Computed values

DFT-r2SCAN run on CaHfPt (space group P4/nmm) finished: mean Ca Bader volume = 16.5 Å³, mean Hf Bader volume = 16.7 Å³, mean Pt Bader volume = 42.2 Å³
DFT-r2SCAN run on ordered Zr0.5Ti0.5Mn2 (space group R3m) finished: shear modulus μ = 82.8 GPa, elastic modulus = 180 GPa, Poisson's ratio ν = 0.09, theoretical density = 6.43 g/cc, bulk modulus under hydrostatic loading = 72.3 GPa, universal anisotropy index A^U = 0.09
DFT-r2SCAN run on clinoenstatite-type MgGeO3 finished: Ge 4s orbital occupancy per atom = 0.5, band center ε_4s − E_VBM of occupied Ge states = -7.52 eV, Ge 4p orbital occupancy per atom = 1.0, band center ε_4p − E_VBM of occupied Ge states = -4.42 eV, O 2p orbital occupancy per atom = 5.2, band center ε_2p − E_VBM of occupied O states = -2.68 eV
DFT-r2SCAN run on NiIr3 (space group Cmmm) finished: CIELAB lightness L* = 89, a* coordinate in CIELAB color space = 0.00, CIELAB b* = 3, CIELAB chroma C* = 3